| compound | space group | system | functional | lowest optical phonon at the zone centre (negative if imaginary) [cm⁻¹] |
|---|---|---|---|---|
| IrCu₂ | P3̄m1, trigonal | -3% biaxial strain in the (0001) plane | DFT (PBE) | 81.97 |
| 1T-HfSe₂ | P3̄m1, trigonal | +1.2% shear strain between [11-20] and [0001] | rev-vdW-DF2 | 99.80 |